Task: estimate the HSE06 result for Sc substituting for Nb in rhombohedral KNbO3 in R3m (1 in 7) (remark: doubtful).
Answer: net spin moment of the cell 2 μB

Q: What does PBEsol give for a Ru atom occupying an Ir lattice site (4-fold site) in scandium vanadium iridium boride Sc<sub>2</sub>VIr<sub>5</sub>B<sub>2</sub> in No. 127 (1 of 20 replaced) (remark: doubtful)?
A: The net spin moment of the cell is 2.092 μB.

Task: estimate the r2SCAN+rVV10 result for a neutral N interstitial in chromium titanium niobium nitride CrTi<sub>2</sub>NbN<sub>4</sub> in No. 160 (32-atom supercell) (remark: doubtful).
Answer: net spin moment of the cell 9.71 μB

Task: estimate the PBEsol+SOC result for a Ru atom occupying a Pt lattice site in 1T-PtS<sub>2</sub> (1 of 9 replaced) (remark: doubtful).
Answer: net spin moment of the cell 0.316 μB, largest spin moment on one atom 0.120 μB and largest orbital moment on one atom, in size 0.017 μB

Task: estimate the r2SCAN+D3(BJ) result for a Ge atom occupying a N lattice site (site 1 of 4) in scandium aluminum nitride Sc<sub>6</sub>AlN<sub>7</sub> in No. 166 (with 4.76% germanium) (remark: doubtful: the moment doesn't fit the electron count, so bands are partly filled on this k-mesh).
Answer: net spin moment of the cell 0.739 μB and largest spin moment on one atom 0.216 μB

Q: What does PBEsol give for an Au atom occupying a Mg lattice site (site 1 of 2) in Mg<sub>2</sub>Cd<sub>6</sub>S<sub>3</sub>Se<sub>5</sub> in No. 8 (1 of 4 replaced) (remark: doubtful: the moment doesn't fit the electron count, so bands are partly filled on this k-mesh)?
A: The net spin moment of the cell is 0.560 μB and the largest spin moment on one atom is 0.126 μB.

Q: What does r2SCAN give for Te substituting for Cl in Rb2AgCuBr4Cl2 in I4/mmm (1 in 8) (remark: doubtful)?
A: The net spin moment of the cell is 0.111 μB and the largest spin moment on one atom is 0.023 μB.

Task: estimate the PBEsol result for the neutral As vacancy (site 4 of 4) in Al<sub>7</sub>P<sub>3</sub>As<sub>4</sub> in No. 160 (42-atom supercell) (remark: doubtful).
Answer: net spin moment of the cell 0.331 μB and largest spin moment on one atom 0.040 μB

Task: estimate the r2SCANh result for the neutral In vacancy (site 4 of 5) in In<sub>5</sub>GaAs<sub>3</sub>Sb<sub>3</sub> in No. 156 (36-atom supercell) (remark: doubtful).
Answer: net spin moment of the cell 1 μB

Q: What does PBEsol give for Al substituting for Mn in NaMnCl3 in R-3 (1 in 6)?
A: The net spin moment of the cell is 24 μB and the largest spin moment on one atom is 4.362 μB.

Q: What does r2SCAN+rVV10 give for an Al atom occupying a Ge lattice site in Cs<sub>2</sub>GeF<sub>2</sub>Cl<sub>4</sub> in No. 139 (1 of 4 replaced) (remark: doubtful)?
A: The net spin moment of the cell is 0.500 μB and the largest spin moment on one atom is 0.053 μB.

Task: estimate the r2SCAN result for a Ni atom occupying a Ga lattice site in Ga<sub>2</sub>SiO<sub>5</sub> in No. 63 (with 12.5% nickel).
Answer: net spin moment of the cell 1 μB and largest spin moment on one atom 0.851 μB